1. monoclinic MgZn3O4 (Cm): PET-OMAD-S (machine-learned potential) cell volume per atom 11.8 A^3/atom
2. cubic AuLi3 (Fm-3m): DFT-r2SCAN N(E) within ~0.2 eV of EF 0.298 states/eV per atom, mean carrier speed at the Fermi energy 7.833 10⁵ m/s
3. orthorhombic K4Ag2AsBi (Amm2): PET-MAD-S 1.6+D3(BJ) (machine-learned potential) GH 8.30 GPa, VRH Young's modulus 21.99 GPa, isotropic Poisson ratio (VRH) 0.325, polycrystalline P-wave velocity 2.726 km/s, transverse wave speed cT in a polycrystalline solid 1.388 km/s, θD^el 146.4 K
4. KLaZr2Se6 (P4/mmm): PET-OMat-S (machine-learned potential) cell volume per atom 28.7 A^3/atom
5. monoclinic Cd3ZnTe4 (Cm), +3% (001) biaxial strain: DFT (LDA) harmonic mean of the directional hole effective masses 0.183 m0, total energy per atom referenced to zero strain 9.977 meV atom⁻¹, mean in-plane stress σ∥ (positive = tensile) 1.619 GPa
6. tetragonal MnPt6Si (P4/mmm): RPBE (remark: not the ground state) net magnetic moment μ 0.00 Bohr magnetons per atom
7. Mg3InGaO6 (R3m): DFT-r2SCAN (remark: doubtful: it includes the strain energy of another functional's geometry) heat of formation -2.53 eV atom⁻¹
8. rhombohedral AlGa3O6 (R3), -1.6% (10-10) biaxial strain: GFN1-xTB (tight binding) total energy per atom referenced to zero strain 3.438 meV atom⁻¹, mean in-plane stress σ∥ (positive = tensile) -3.441 GPa
9. cubic K3Sb, pressure: 3 GPa: DFT (LDA) a 7.838 Å, calculated density 3.297 g cm⁻³, average nearest-neighbour interatomic distance 3.394 Å, shortest Sb nearest-neighbour distance 3.394 Å, largest Sb–ligand distance in the first coordination shell 3.394 Å, relative volume variation -12.34 %; vs observed: K3Sb (cubic DO3, Fm-3m) at ambient pressure: a = 8.5 Å; K3Sb (cubic, BiF3 type, Fm-3m) at ambient pressure: density = 2.59 g/cm³ (X-ray density)
10. ZrTiN2 (P4/mmm): LAK (remark: doubtful: it includes the strain energy of another functional's geometry) heat of formation -1.73 eV atom⁻¹
11. monoclinic Ge2SiN4 (P2_1/m), +1% (001) biaxial strain: DFT (LDA) harmonic mean of the directional hole effective masses 1.253 m0, total energy per atom referenced to zero strain 2.701 meV atom⁻¹, mean in-plane stress σ∥ (positive = tensile) 3.878 GPa
12. tetragonal ScGaN2 (P4/mmm), pressure: 6 GPa: SevenNet-0 (machine-learned potential) elastic tensor component C44 129.4 GPa